{"formula": "cluster of 4 Co atoms on Ag(111)", "case": "unreacted with the surface", "xc": "RPBE", "remark": "the same calculation in r2SCAN+rVV10 missed its lab check", "energy of the heaped or upright form less the flat-lying form [eV]": 0.09}
{"formula": "a 3-atom Ru cluster on TiN(111), with a full layer of O in the places of the next N, and H on one O in three", "case": "unreacted with the surface", "xc": "r²SCAN+rVV10", "remark": "this method missed its lab check; rests on an intact structure that is metastable against reacting with the surface; its magnetic state differs between methods; an idealized termination", "energy of the heaped or upright form less the flat-lying form [eV]": -0.73}
{"formula": "In_6 on single-layer WSe₂", "case": "unreacted with the surface", "xc": "rev-vdW-DF2", "remark": "the same calculation in r2SCAN+rVV10 missed its lab check", "energy of the heaped or upright form less the flat-lying form [eV]": -0.24}
{"formula": "a 3-atom Al cluster on bare α-Al2O3(0001)", "case": "unreacted with the surface", "xc": "r²SCAN+rVV10", "remark": "this method missed its lab check; the flat form isn't level", "energy of the heaped or upright form less the flat-lying form [eV]": -0.59}
{"formula": "Rh_3 on single-layer MoS₂", "case": "unreacted with the surface", "xc": "r²SCAN+rVV10", "remark": "this method missed its lab check; rests on an intact structure that is metastable against reacting with the surface", "energy of the heaped or upright form less the flat-lying form [eV]": 0.74}
{"formula": "Ag cluster of 4 atoms on the Si(111) surface, each top Si site bearing a single CH₃", "case": "unreacted with the surface", "xc": "r²SCAN+rVV10", "remark": "this method missed its lab check; the flat form may be barely stable, or a saddle", "energy of the heaped or upright form less the flat-lying form [eV]": -0.10}
{"formula": "cluster of 4 Au atoms on the clean β-Si₃N₄(0001) surface", "case": "unreacted with the surface", "xc": "rev-vdW-DF2", "remark": "the same calculation in r2SCAN+rVV10 missed its lab check; the surface is metastable, as it has a lower form; the flat form isn't level", "energy of the heaped or upright form less the flat-lying form [eV]": 0.01}
{"formula": "6-atom Cu cluster on Ru(0001), with a full layer of H in fcc hollows", "case": "unreacted with the surface", "xc": "r²SCAN+rVV10", "remark": "this method missed its lab check", "energy of the heaped or upright form less the flat-lying form [eV]": 0.05}
{"formula": "Ti_5 on clean distorted-cubic TaN(100)", "case": "unreacted with the surface", "xc": "r²SCAN+rVV10", "remark": "this method missed its lab check; a larger cell may hold a lower, longer shape; rests on an intact structure that is metastable against reacting with the surface; the slab's magnetism may be an artefact; a soft, vacancy-free slab, unlike the real crystal", "energy of the heaped or upright form less the flat-lying form [eV]": 0.50}
{"formula": "cluster of 4 W atoms on W(110)", "case": "unreacted with the surface", "xc": "r²SCAN+rVV10", "remark": "this method missed its lab check", "energy of the heaped or upright form less the flat-lying form [eV]": 2.75}
{"formula": "a 3-atom Cu cluster on α-cristobalite SiO2(101) with 4.9 Cl per nm²", "case": "unreacted with the surface", "xc": "r²SCAN+rVV10", "remark": "this method missed its lab check; the flat form may be barely stable, or a saddle", "energy of the heaped or upright form less the flat-lying form [eV]": -0.64}
{"formula": "a 3-atom Ru cluster on bare MgO(100)", "case": "unreacted with the surface", "xc": "r²SCAN+rVV10", "remark": "this method missed its lab check; its magnetic state differs between methods", "energy of the heaped or upright form less the flat-lying form [eV]": -0.68}
{"formula": "W_3 on single-layer WS₂", "case": "unreacted with the surface", "xc": "GGA-PBEsol", "remark": "the same calculation in r2SCAN+rVV10 missed its lab check; rests on an intact structure that is metastable against reacting with the surface; the flat form isn't level", "energy of the heaped or upright form less the flat-lying form [eV]": 0.07}